Relaxed structures from a DFT study of Cu on Si's site at the Si core of the basal 90° Shockley partial in SiC (P63mc)

They can include metastable forms and reference structures, such as a clean host or a free molecule. Learned potentials proposed many of the starting structures, and made any amorphous part.

The defect in the dipole's cell (C448CuSi447, charge +1), relaxed in r2SCAN:
896
Lattice="19.5304 -20.1947 -1.4829 17.7455 20.1947 1.5496 0 0 12.3107" pbc="T T T"
C 7.012 -2.976 -0.085
Si 5.333 -2.251 -0.102
C 19.092 -17.969 -0.022
Si 20.895 -17.344 -0.027
C 20.977 -15.45 -0.006
C 15.683 -15.424 0
Si 17.46 -14.799 0.001
Si 22.772 -14.827 -0.002
C 17.497 -12.907 0.018
C 22.812 -12.921 0.022
Si 15.736 -12.273 0.021
Si 21.041 -12.284 0.021
Si 26.388 -12.319 0.044
C 10.43 -10.412 0.027
C 15.737 -10.395 0.036
C 21.054 -10.388 0.037
C 26.4 -10.4 0.048
Si 13.965 -9.776 0.036
Si 19.275 -9.756 0.04
Si 24.621 -9.749 0.044
C 8.651 -7.946 0.006
Si 10.424 -7.353 0.038
C 31.823 -5.329 0.039
Si 6.937 -4.848 -0.033
Si 28.192 -4.601 0.037
C 33.74 -2.816 0.01
C 28.188 -2.622 0.014
Si 31.977 -2.166 0.005
C 13.946 -7.899 0.052
C 19.258 -7.859 0.056
C 24.622 -7.829 0.055
C 29.981 -7.842 0.055
Si 15.702 -7.256 0.058
Si 21.031 -7.224 0.058
Si 26.404 -7.182 0.055
C 10.417 -5.505 0.061
C 15.653 -5.373 0.08
C 20.985 -5.331 0.072
C 26.393 -5.251 0.063
Si 12.144 -4.817 0.082
Si 17.401 -4.724 0.08
Si 22.757 -4.681 0.072
C 12.088 -2.933 0.128
C 17.287 -2.832 0.099
C 22.658 -2.787 0.083
Si 15.489 -2.217 0.114
Si 20.817 -2.176 0.089
Si 26.248 -2.089 0.102
C 15.26 -0.333 0.14
C 20.593 -0.294 0.106
Si 18.781 0.327 0.108
Si 24.03 0.384 0.131
Si 10.324 -2.406 0.154
C 25.841 -0.231 0.224
Si 13.431 0.278 0.19
C 9.899 -0.573 0.45
C 8.31 -0.557 1.099
C 4.436 -2.872 1.45
Si 7.893 -2.389 1.441
C 2.923 -0.316 1.419
C 29.553 -0.198 1.394
Si 4.755 0.294 1.369
C 4.932 2.184 1.432
Si 6.775 2.767 1.438
Si 18.238 -17.331 1.521
C 23.651 -15.471 1.533
C 18.321 -15.441 1.537
Si 14.83 -14.775 1.542
Si 20.106 -14.811 1.537
Si 7.77 -7.344 1.538
C 7.783 -5.49 1.521
C 30.997 -2.762 1.548
Si 2.712 -2.211 1.456
Si 34.672 -2.189 1.542
Si 29.203 -2.083 1.529
C 34.87 -0.293 1.517
Si 36.677 0.334 1.517
Si 31.409 0.398 1.481
C 31.576 2.278 1.531
Si 33.359 2.886 1.534
Si 28.172 3.03 1.541
C 6.816 4.675 1.493
C 12.21 9.771 1.55
Si 10.434 10.425 1.544
C 15.802 12.309 1.532
C 21.101 12.289 1.534
Si 17.586 12.933 1.529
Si 22.873 12.893 1.535
Si 12.249 12.961 1.533
C 17.646 14.826 1.51
C 22.91 14.769 1.512
Si 14.107 15.477 1.512
Si 19.437 15.455 1.503
C 19.552 17.352 1.474
Si 17.809 17.996 1.479
C 14.854 -12.895 1.557
C 20.149 -12.912 1.557
C 25.486 -12.947 1.575
Si 13.091 -12.268 1.56
Si 18.382 -12.28 1.559
Si 23.711 -12.296 1.566
C 13.089 -10.405 1.572
C 18.39 -10.392 1.575
C 23.727 -10.389 1.579
Si 11.315 -9.803 1.57
Si 16.616 -9.762 1.578
Si 21.944 -9.753 1.58
Si 27.293 -9.754 1.589
C 11.306 -7.943 1.578
C 16.594 -7.873 1.595
C 21.934 -7.848 1.595
C 27.3 -7.822 1.593
Si 13.058 -7.295 1.593
Si 18.359 -7.24 1.598
Si 23.713 -7.209 1.596
Si 29.086 -7.187 1.588
C 13.025 -5.423 1.617
C 18.306 -5.352 1.615
C 23.678 -5.308 1.609
C 29.101 -5.25 1.579
Si 9.546 -4.914 1.601
Si 14.759 -4.75 1.623
Si 20.065 -4.709 1.614
Si 30.93 -4.673 1.57
Si 25.456 -4.65 1.614
C 19.95 -2.816 1.627
C 25.373 -2.743 1.641
Si 18.136 -2.198 1.636
Si 23.502 -2.152 1.634
C 17.924 -0.314 1.647
Si 21.426 0.346 1.648
C 10.51 2.084 1.646
C 15.938 2.203 1.64
C 21.249 2.237 1.628
C 26.435 2.389 1.622
Si 12.304 2.767 1.642
Si 17.699 2.84 1.626
Si 22.978 2.894 1.622
C 12.237 4.67 1.6
C 17.613 4.729 1.602
C 22.917 4.774 1.601
C 28.175 4.87 1.558
Si 8.625 5.283 1.559
Si 14.02 5.329 1.597
Si 19.374 5.372 1.596
Si 24.656 5.445 1.593
Si 29.947 5.457 1.553
C 8.635 7.215 1.553
C 13.993 7.237 1.575
C 19.338 7.264 1.578
C 24.642 7.311 1.578
C 29.952 7.322 1.568
Si 12.205 7.858 1.567
Si 17.557 7.882 1.574
Si 22.866 7.907 1.576
Si 28.179 7.929 1.57
C 17.551 9.774 1.555
C 22.857 9.776 1.561
Si 15.777 10.406 1.55
Si 21.089 10.404 1.554
Si 26.399 10.388 1.567
C 9.56 -3.085 1.665
C 14.659 -2.858 1.652
Si 12.873 -2.259 1.676
C 23.248 -0.27 1.679
Si 16.109 0.31 1.668
C 12.581 -0.377 1.757
Si 26.552 0.561 1.769
Si 10.707 0.186 1.889
Si 7.492 0.208 2.747
C 5.617 -0.358 2.879
Si 28.904 0.564 2.931
Si 6.937 -4.848 3.045
C 7.012 -2.976 2.993
Si 5.333 -2.251 2.976
C 32.216 -0.267 3.025
Si 2.066 0.323 2.969
C 7.682 2.105 2.967
C 2.232 2.214 2.99
Si 4.05 2.826 2.98
Si 5.927 5.33 3.034
C 20.29 14.812 3.047
Si 22.072 15.426 3.042
Si 16.782 15.464 3.046
C 16.895 17.363 3.025
C 19.089 -17.97 3.058
Si 20.893 -17.345 3.052
C 20.976 -15.451 3.073
C 15.68 -15.426 3.078
Si 17.457 -14.8 3.079
Si 22.772 -14.827 3.076
C 17.496 -12.908 3.095
C 22.812 -12.921 3.1
Si 15.734 -12.275 3.099
Si 21.04 -12.285 3.1
Si 26.388 -12.319 3.121
C 10.429 -10.414 3.106
C 15.737 -10.397 3.114
C 21.053 -10.389 3.116
C 26.4 -10.399 3.126
Si 13.965 -9.778 3.115
Si 19.274 -9.758 3.118
Si 24.621 -9.75 3.122
C 8.651 -7.947 3.083
C 13.946 -7.9 3.13
C 19.256 -7.862 3.134
C 24.62 -7.832 3.134
C 29.978 -7.834 3.128
Si 10.424 -7.353 3.116
Si 15.702 -7.257 3.137
Si 21.028 -7.229 3.136
Si 26.403 -7.186 3.135
C 10.417 -5.505 3.139
C 26.392 -5.263 3.145
C 31.817 -5.323 3.11
Si 28.188 -4.6 3.116
C 33.733 -2.814 3.083
C 28.182 -2.624 3.093
Si 31.966 -2.161 3.077
Si 34.027 0.35 3.051
C 34.194 2.238 3.071
C 28.99 2.392 3.079
Si 9.544 2.69 3.137
Si 30.768 2.95 3.077
C 9.526 4.624 3.116
C 14.935 4.709 3.142
C 20.272 4.745 3.138
C 25.545 4.839 3.13
C 30.803 4.815 3.09
Si 11.319 5.292 3.129
Si 16.707 5.355 3.136
Si 22.022 5.396 3.133
Si 27.297 5.476 3.103
C 11.31 7.216 3.108
C 16.671 7.253 3.115
C 21.994 7.278 3.116
C 27.294 7.331 3.108
Si 9.53 7.858 3.093
Si 14.885 7.87 3.111
Si 20.216 7.892 3.113
Si 25.519 7.923 3.113
C 9.538 9.781 3.082
C 14.884 9.77 3.092
C 20.208 9.774 3.096
C 25.512 9.78 3.106
Si 13.108 10.409 3.087
Si 18.438 10.407 3.091
Si 23.739 10.395 3.097
C 13.132 12.321 3.073
C 18.459 12.303 3.071
C 23.742 12.266 3.079
Si 14.924 12.94 3.069
Si 20.236 12.923 3.069
C 14.98 14.838 3.053
C 15.653 -5.373 3.158
C 20.977 -5.337 3.151
Si 12.144 -4.817 3.16
Si 17.402 -4.725 3.158
Si 22.746 -4.694 3.151
C 12.089 -2.933 3.206
C 17.289 -2.832 3.177
C 22.632 -2.801 3.166
Si 10.324 -2.406 3.232
Si 15.49 -2.217 3.192
Si 20.8 -2.185 3.169
Si 26.258 -2.098 3.183
C 15.261 -0.333 3.218
C 20.574 -0.301 3.176
Si 18.768 0.326 3.182
Si 24.051 0.397 3.204
C 13.246 2.17 3.193
C 18.603 2.219 3.167
C 23.868 2.277 3.163
Si 15.019 2.818 3.175
Si 20.349 2.86 3.158
Si 25.565 2.985 3.168
C 25.935 -0.212 3.326
Si 13.431 0.278 3.268
C 9.899 -0.573 3.528
C 8.31 -0.557 4.177
Si 4.756 0.294 4.447
C 4.436 -2.872 4.527
Si 7.893 -2.389 4.519
Si 2.712 -2.211 4.533
C 2.925 -0.316 4.497
C 29.606 -0.21 4.468
C 4.933 2.184 4.51
Si 6.775 2.767 4.516
C 17.994 19.893 4.539
Si 18.231 -17.334 4.6
C 23.652 -15.471 4.611
C 18.317 -15.443 4.615
Si 14.824 -14.779 4.62
Si 20.104 -14.812 4.616
C 14.852 -12.898 4.635
C 20.147 -12.913 4.635
Si 13.088 -12.274 4.639
Si 18.38 -12.282 4.638
Si 23.711 -12.296 4.644
Si 11.315 -9.803 4.647
Si 7.77 -7.345 4.616
C 7.783 -5.491 4.598
Si 30.93 -4.675 4.647
C 30.999 -2.77 4.623
Si 34.665 -2.189 4.618
Si 29.212 -2.082 4.603
C 34.852 -0.292 4.599
Si 36.669 0.334 4.597
Si 31.406 0.387 4.559
C 31.571 2.271 4.608
Si 33.352 2.883 4.613
Si 28.152 3.031 4.638
C 6.816 4.675 4.571
C 28.173 4.87 4.635
Si 8.625 5.283 4.637
Si 29.943 5.454 4.634
C 8.634 7.215 4.63
C 29.952 7.319 4.645
Si 12.204 7.858 4.645
Si 28.179 7.925 4.649
C 12.208 9.772 4.627
C 17.552 9.773 4.633
C 22.858 9.775 4.638
Si 10.432 10.428 4.619
Si 15.778 10.406 4.628
Si 21.089 10.404 4.632
Si 26.399 10.386 4.644
C 15.803 12.309 4.61
C 21.101 12.289 4.612
Si 17.587 12.933 4.607
Si 22.874 12.893 4.613
Si 12.246 12.964 4.607
C 17.646 14.826 4.588
C 22.91 14.768 4.59
Si 14.103 15.479 4.587
Si 19.437 15.455 4.582
C 19.552 17.352 4.552
Si 17.809 17.996 4.558
C 25.486 -12.947 4.653
C 13.088 -10.409 4.651
C 18.39 -10.393 4.654
C 23.726 -10.389 4.658
Si 16.615 -9.764 4.657
Si 21.944 -9.753 4.658
Si 27.293 -9.754 4.668
C 11.306 -7.943 4.655
C 16.594 -7.874 4.673
C 21.934 -7.848 4.673
C 27.3 -7.823 4.673
Si 13.059 -7.296 4.67
Si 18.358 -7.24 4.676
Si 23.712 -7.211 4.675
Si 29.086 -7.187 4.665
C 13.025 -5.423 4.695
C 18.305 -5.352 4.694
C 23.675 -5.308 4.688
C 29.1 -5.25 4.655
Si 9.546 -4.915 4.679
Si 14.76 -4.75 4.701
Si 20.065 -4.71 4.695
Si 25.454 -4.653 4.691
C 9.56 -3.085 4.742
C 14.659 -2.858 4.73
C 19.95 -2.816 4.713
C 25.364 -2.746 4.711
Si 18.136 -2.198 4.718
Si 23.494 -2.159 4.702
C 17.927 -0.313 4.728
C 23.211 -0.28 4.687
Si 16.11 0.31 4.748
Si 21.406 0.347 4.706
C 10.51 2.084 4.724
C 15.939 2.203 4.718
C 21.243 2.238 4.696
C 26.417 2.404 4.71
Si 12.304 2.767 4.72
Si 17.699 2.84 4.704
Si 22.971 2.897 4.693
C 12.237 4.67 4.678
C 17.613 4.729 4.679
C 22.915 4.775 4.672
Si 14.02 5.329 4.675
Si 19.374 5.372 4.673
Si 24.655 5.445 4.667
C 13.992 7.237 4.652
C 19.338 7.264 4.654
C 24.642 7.31 4.654
Si 17.557 7.882 4.651
Si 22.866 7.907 4.651
Si 12.873 -2.259 4.754
C 12.582 -0.377 4.835
Si 10.707 0.186 4.966
Si 26.615 0.569 4.95
Si 7.492 0.208 5.825
C 5.617 -0.358 5.956
Si 2.067 0.322 6.045
Si 28.775 0.542 5.953
C 7.683 2.105 6.045
C 19.09 -17.971 6.134
Si 20.893 -17.345 6.128
C 20.976 -15.451 6.15
Si 6.937 -4.849 6.122
C 7.012 -2.976 6.071
Si 5.334 -2.251 6.054
C 32.179 -0.269 6.123
Si 34.006 0.348 6.139
C 2.232 2.213 6.067
C 28.99 2.38 6.149
Si 4.05 2.826 6.058
Si 5.927 5.33 6.111
C 13.131 12.323 6.148
C 18.459 12.303 6.149
Si 14.924 12.941 6.145
Si 20.236 12.923 6.147
C 14.979 14.839 6.128
C 20.291 14.811 6.125
Si 22.072 15.426 6.12
Si 16.781 15.465 6.123
C 16.891 17.365 6.101
C 15.672 -15.433 6.156
Si 17.452 -14.804 6.157
Si 22.772 -14.827 6.154
C 17.493 -12.911 6.174
C 22.812 -12.921 6.177
Si 15.731 -12.279 6.177
Si 21.04 -12.285 6.177
Si 26.388 -12.319 6.199
C 10.43 -10.414 6.182
C 15.736 -10.399 6.192
C 21.054 -10.388 6.194
C 26.4 -10.4 6.203
Si 13.964 -9.778 6.192
Si 19.275 -9.757 6.196
Si 24.621 -9.749 6.201
C 8.651 -7.948 6.161
C 13.946 -7.9 6.207
C 19.258 -7.86 6.212
C 24.621 -7.83 6.212
C 29.981 -7.842 6.201
Si 10.424 -7.353 6.193
Si 15.702 -7.257 6.214
Si 21.031 -7.226 6.215
Si 26.403 -7.184 6.215
C 10.417 -5.505 6.216
C 15.653 -5.373 6.236
C 20.983 -5.332 6.231
C 26.39 -5.256 6.225
C 31.819 -5.326 6.185
Si 12.144 -4.817 6.237
Si 17.401 -4.724 6.237
Si 22.754 -4.687 6.235
Si 28.185 -4.599 6.191
C 33.731 -2.813 6.16
C 28.172 -2.618 6.165
Si 31.963 -2.164 6.154
Si 23.97 0.374 6.223
C 18.605 2.219 6.245
C 34.183 2.235 6.151
C 23.843 2.272 6.227
Si 9.544 2.69 6.215
Si 20.351 2.859 6.237
Si 30.749 2.94 6.152
Si 25.536 2.997 6.229
C 9.526 4.624 6.194
C 14.936 4.709 6.22
C 20.273 4.745 6.214
C 25.534 4.845 6.21
C 30.8 4.809 6.167
Si 11.32 5.292 6.207
Si 16.708 5.355 6.214
Si 22.021 5.401 6.207
Si 27.294 5.463 6.186
C 11.31 7.216 6.185
C 16.672 7.253 6.193
C 21.993 7.282 6.191
C 27.294 7.322 6.188
Si 9.53 7.858 6.17
Si 14.885 7.87 6.188
Si 20.216 7.893 6.19
Si 25.519 7.92 6.192
C 9.538 9.781 6.158
C 14.884 9.77 6.169
C 20.207 9.774 6.173
C 25.513 9.778 6.183
Si 13.107 10.41 6.163
Si 18.438 10.407 6.168
Si 23.739 10.393 6.175
C 23.742 12.265 6.157
C 12.089 -2.933 6.283
C 17.288 -2.832 6.257
C 22.652 -2.79 6.254
Si 10.324 -2.406 6.31
Si 15.489 -2.217 6.271
Si 20.812 -2.179 6.254
Si 26.225 -2.082 6.256
C 15.262 -0.333 6.297
C 20.588 -0.295 6.258
Si 13.432 0.278 6.347
Si 18.774 0.328 6.263
C 13.247 2.17 6.271
Si 15.02 2.818 6.253
C 25.746 -0.235 6.359
C 9.899 -0.573 6.605
C 8.31 -0.557 7.255
Si 4.756 0.294 7.524
C 4.436 -2.872 7.605
Si 7.893 -2.389 7.596
Si 2.712 -2.212 7.611
C 2.924 -0.316 7.574
C 29.443 -0.204 7.581
Si 31.329 0.384 7.648
C 4.933 2.184 7.588
Si 6.775 2.767 7.593
C 6.816 4.675 7.649
C 19.552 17.352 7.629
Si 17.808 17.996 7.634
C 17.995 19.892 7.613
Si 18.233 -17.334 7.674
C 23.651 -15.471 7.688
C 18.318 -15.444 7.691
Si 14.815 -14.791 7.697
Si 20.104 -14.812 7.692
C 14.847 -12.905 7.712
C 20.148 -12.912 7.712
C 25.486 -12.947 7.73
Si 13.087 -12.274 7.713
Si 18.381 -12.282 7.714
Si 23.711 -12.296 7.721
C 13.088 -10.409 7.726
C 18.39 -10.393 7.731
C 23.727 -10.389 7.736
Si 11.315 -9.804 7.724
Si 16.616 -9.763 7.733
Si 21.946 -9.75 7.736
Si 27.293 -9.756 7.745
C 11.306 -7.943 7.733
C 16.595 -7.873 7.75
C 27.302 -7.828 7.749
Si 7.77 -7.345 7.693
Si 13.058 -7.296 7.747
Si 29.09 -7.197 7.736
C 7.783 -5.491 7.676
C 29.111 -5.273 7.72
Si 30.932 -4.678 7.721
C 31.002 -2.767 7.695
Si 34.667 -2.19 7.694
Si 29.208 -2.103 7.68
C 23.194 -0.291 7.714
C 34.862 -0.295 7.669
Si 36.672 0.333 7.671
C 31.547 2.263 7.688
Si 33.336 2.875 7.692
Si 28.138 2.966 7.71
C 22.911 4.79 7.745
C 28.162 4.828 7.717
Si 8.625 5.283 7.714
Si 24.654 5.449 7.75
Si 29.932 5.434 7.711
C 8.635 7.215 7.708
C 13.993 7.237 7.73
C 19.34 7.264 7.732
C 24.641 7.313 7.733
C 29.947 7.306 7.724
Si 12.205 7.858 7.722
Si 17.558 7.882 7.729
Si 22.865 7.906 7.73
Si 28.179 7.925 7.725
C 12.21 9.771 7.704
C 17.552 9.773 7.71
C 22.857 9.775 7.716
Si 10.434 10.425 7.695
Si 15.778 10.406 7.705
Si 21.089 10.404 7.709
Si 26.399 10.386 7.722
C 15.802 12.309 7.687
C 21.101 12.289 7.689
Si 17.586 12.933 7.684
Si 22.874 12.893 7.69
Si 12.247 12.962 7.684
C 17.645 14.826 7.665
C 22.91 14.768 7.667
Si 14.103 15.479 7.664
Si 19.436 15.455 7.659
C 21.938 -7.843 7.751
Si 18.36 -7.238 7.754
Si 23.718 -7.202 7.754
C 13.025 -5.423 7.772
C 18.307 -5.35 7.772
C 23.689 -5.293 7.77
Si 9.546 -4.915 7.756
Si 14.759 -4.75 7.779
Si 20.067 -4.706 7.774
Si 25.475 -4.634 7.783
C 9.56 -3.085 7.82
C 14.659 -2.858 7.808
C 19.952 -2.812 7.79
C 25.422 -2.705 7.832
Si 12.873 -2.259 7.831
Si 18.138 -2.197 7.796
Si 23.529 -2.136 7.81
C 17.932 -0.312 7.808
Si 16.113 0.311 7.826
Si 21.423 0.356 7.813
C 10.51 2.084 7.801
C 15.941 2.203 7.796
C 21.243 2.243 7.779
C 26.385 2.375 7.773
Si 12.305 2.767 7.798
Si 17.702 2.84 7.783
Si 22.969 2.907 7.766
C 12.237 4.67 7.755
C 17.615 4.729 7.757
Si 14.021 5.329 7.753
Si 19.377 5.371 7.752
C 12.582 -0.377 7.913
Si 10.708 0.186 8.044
Si 26.008 0.597 7.983
Si 7.492 0.208 8.903
C 5.617 -0.358 9.034
C 7.012 -2.976 9.148
Si 5.333 -2.251 9.131
Si 2.066 0.322 9.123
C 7.683 2.105 9.123
C 2.232 2.213 9.144
Si 4.05 2.826 9.135
C 19.09 -17.97 9.21
Si 20.893 -17.345 9.205
C 20.976 -15.451 9.227
C 15.679 -15.429 9.232
Si 17.456 -14.802 9.232
Si 22.772 -14.827 9.231
C 17.495 -12.909 9.25
C 8.651 -7.947 9.239
Si 6.937 -4.848 9.2
C 33.735 -2.816 9.237
Si 31.968 -2.166 9.23
C 32.203 -0.272 9.172
Si 34.014 0.345 9.2
Si 28.732 0.43 9.177
C 34.187 2.234 9.223
C 28.936 2.305 9.248
Si 30.72 2.907 9.234
C 30.784 4.786 9.248
Si 5.927 5.33 9.189
Si 9.53 7.858 9.247
C 9.539 9.781 9.235
C 14.884 9.77 9.247
Si 13.107 10.409 9.241
Si 18.438 10.407 9.246
C 13.131 12.321 9.225
C 18.459 12.303 9.226
C 23.742 12.265 9.234
Si 14.923 12.94 9.222
Si 20.236 12.923 9.224
C 14.978 14.839 9.205
C 20.29 14.811 9.202
Si 22.072 15.426 9.197
Si 16.781 15.465 9.2
C 16.892 17.364 9.178
C 22.812 -12.921 9.255
Si 15.733 -12.277 9.252
Si 21.041 -12.284 9.254
Si 26.388 -12.319 9.277
C 10.43 -10.413 9.26
C 15.736 -10.398 9.267
C 21.055 -10.387 9.271
C 26.401 -10.4 9.281
Si 13.965 -9.778 9.268
Si 19.276 -9.756 9.273
Si 24.622 -9.749 9.278
C 13.946 -7.9 9.284
C 19.259 -7.858 9.289
C 24.624 -7.829 9.289
C 29.979 -7.84 9.283
Si 10.424 -7.353 9.271
Si 15.702 -7.256 9.291
Si 21.032 -7.222 9.292
Si 26.408 -7.188 9.291
C 10.417 -5.505 9.294
C 15.653 -5.373 9.313
C 20.985 -5.329 9.307
C 26.412 -5.266 9.301
C 31.82 -5.328 9.263
Si 12.144 -4.817 9.315
Si 17.402 -4.724 9.314
Si 22.755 -4.675 9.311
Si 28.23 -4.645 9.273
C 17.289 -2.831 9.333
C 22.648 -2.78 9.328
C 28.283 -2.734 9.254
Si 15.49 -2.217 9.348
Si 20.814 -2.173 9.329
Si 26.471 -2.105 9.335
C 20.592 -0.292 9.346
Si 18.782 0.328 9.346
Cu 24.036 0.428 9.31
C 13.247 2.17 9.349
C 18.608 2.22 9.325
C 23.843 2.414 9.32
Si 9.544 2.69 9.292
Si 15.021 2.818 9.331
Si 20.356 2.86 9.32
Si 25.554 3.005 9.333
C 9.526 4.624 9.271
C 14.936 4.709 9.297
C 20.274 4.746 9.295
C 25.548 4.859 9.292
Si 11.32 5.292 9.284
Si 16.709 5.355 9.292
Si 22.024 5.396 9.291
Si 27.301 5.473 9.258
C 11.311 7.216 9.263
C 16.672 7.253 9.271
C 21.995 7.28 9.273
C 27.297 7.33 9.262
Si 14.885 7.87 9.266
Si 20.217 7.891 9.269
Si 25.52 7.922 9.269
C 20.208 9.774 9.251
C 25.513 9.779 9.262
Si 23.739 10.393 9.253
C 12.088 -2.933 9.361
Si 10.324 -2.406 9.387
C 15.262 -0.333 9.374
C 26.85 -0.212 9.409
Si 13.432 0.278 9.424
C 9.899 -0.573 9.683
C 8.31 -0.557 10.333
Si 4.756 0.294 10.601
C 4.436 -2.872 10.682
Si 7.892 -2.389 10.674
Si 2.712 -2.212 10.688
C 2.925 -0.316 10.652
C 34.857 -0.293 10.746
C 29.64 -0.238 10.654
Si 36.671 0.333 10.748
Si 31.409 0.374 10.716
C 4.933 2.184 10.665
Si 6.775 2.767 10.671
C 6.816 4.675 10.726
C 17.645 14.826 10.743
C 22.91 14.768 10.745
Si 14.104 15.478 10.742
Si 19.436 15.455 10.736
C 19.552 17.352 10.707
Si 17.808 17.995 10.712
C 17.994 19.892 10.69
Si 18.237 -17.332 10.752
C 23.652 -15.471 10.766
C 18.32 -15.441 10.768
Si 14.833 -14.77 10.774
Si 20.105 -14.811 10.769
C 14.856 -12.892 10.79
C 20.148 -12.912 10.789
C 25.486 -12.947 10.808
Si 13.092 -12.269 10.792
Si 18.382 -12.28 10.791
Si 23.711 -12.295 10.799
C 13.089 -10.405 10.804
C 18.39 -10.392 10.808
C 23.727 -10.388 10.813
Si 11.315 -9.802 10.802
Si 16.616 -9.763 10.81
Si 27.294 -9.756 10.824
Si 21.947 -9.75 10.813
C 11.306 -7.942 10.811
C 16.594 -7.873 10.827
C 21.939 -7.842 10.827
C 27.303 -7.827 10.829
Si 7.77 -7.345 10.771
Si 13.059 -7.295 10.825
Si 18.36 -7.238 10.831
Si 23.719 -7.2 10.829
Si 29.092 -7.198 10.827
C 7.783 -5.49 10.754
C 13.025 -5.423 10.85
C 18.307 -5.35 10.848
C 23.691 -5.292 10.841
C 29.116 -5.275 10.823
Si 9.546 -4.914 10.834
Si 20.067 -4.705 10.849
Si 30.942 -4.687 10.807
Si 25.474 -4.625 10.832
C 31.028 -2.786 10.79
C 25.425 -2.691 10.832
Si 34.667 -2.19 10.773
Si 23.532 -2.107 10.846
Si 29.253 -2.108 10.776
C 31.57 2.263 10.762
Si 33.348 2.879 10.763
Si 28.154 3.028 10.794
C 12.237 4.67 10.833
C 17.615 4.729 10.835
C 22.913 4.787 10.841
C 28.174 4.87 10.791
Si 8.625 5.283 10.792
Si 14.02 5.329 10.83
Si 19.376 5.372 10.831
Si 24.656 5.449 10.828
Si 29.943 5.452 10.789
C 8.635 7.215 10.786
C 13.993 7.237 10.808
C 19.339 7.264 10.811
C 24.642 7.314 10.812
C 29.952 7.318 10.802
Si 12.205 7.858 10.8
Si 17.558 7.882 10.807
Si 22.866 7.906 10.81
Si 28.18 7.927 10.803
C 12.21 9.771 10.782
C 17.551 9.773 10.788
C 22.857 9.775 10.794
Si 10.433 10.425 10.774
Si 15.777 10.406 10.783
Si 21.088 10.404 10.787
Si 26.399 10.387 10.8
C 15.802 12.309 10.765
C 21.101 12.289 10.767
Si 17.586 12.933 10.762
Si 22.873 12.893 10.768
Si 12.247 12.961 10.761
Si 14.759 -4.75 10.856
C 9.56 -3.085 10.898
C 14.658 -2.858 10.885
C 19.952 -2.812 10.864
Si 12.873 -2.259 10.909
Si 18.138 -2.197 10.872
C 17.93 -0.313 10.885
C 23.238 -0.263 10.943
Si 16.113 0.31 10.903
Si 21.46 0.35 10.878
C 10.51 2.084 10.879
C 15.941 2.203 10.873
C 21.247 2.24 10.864
C 26.418 2.4 10.872
Si 12.304 2.767 10.875
Si 17.702 2.84 10.861
Si 22.972 2.898 10.867
C 12.581 -0.377 10.99
Si 10.707 0.186 11.121
Si 26.712 0.588 11.128
Si 7.492 0.208 11.981
C 5.617 -0.358 12.112
Si 28.85 0.574 12.121
Si 2.067 0.322 12.2
C 7.682 2.105 12.2
C 2.232 2.214 12.222
Si 4.05 2.826 12.213
C 32.218 -0.272 12.269
Si 34.028 0.348 12.289
C 34.191 2.237 12.302
C 29.025 2.416 12.31
Si 30.774 2.959 12.304
C 9.526 4.624 12.349
C 30.814 4.824 12.323
Si 5.927 5.331 12.267
Si 27.296 5.475 12.336
C 11.311 7.216 12.341
C 16.671 7.253 12.348
C 27.294 7.331 12.341
Si 9.531 7.858 12.325
Si 14.885 7.87 12.344
Si 20.216 7.893 12.347
Si 25.519 7.923 12.348
C 9.539 9.781 12.315
C 14.884 9.77 12.325
C 20.207 9.775 12.329
C 25.513 9.78 12.34
Si 13.107 10.409 12.319
Si 18.438 10.407 12.324
Si 23.738 10.394 12.331
C 13.13 12.323 12.304
C 18.459 12.303 12.304
C 23.742 12.266 12.312
Si 14.923 12.94 12.301
Si 20.235 12.923 12.302
C 14.978 14.838 12.284
C 20.29 14.811 12.28
Si 22.072 15.426 12.275
Si 16.781 15.465 12.279
C 16.892 17.364 12.256
C 13.246 2.17 12.426
C 18.606 2.219 12.403
C 23.861 2.276 12.408
Si 9.544 2.69 12.37
Si 15.02 2.818 12.408
Si 20.354 2.858 12.395
Si 25.552 2.99 12.393
C 14.935 4.709 12.375
C 20.273 4.745 12.375
C 25.542 4.843 12.369
Si 11.32 5.292 12.362
Si 16.708 5.355 12.369
Si 22.021 5.4 12.373
C 21.993 7.282 12.353
C 17.996 19.893 13.768
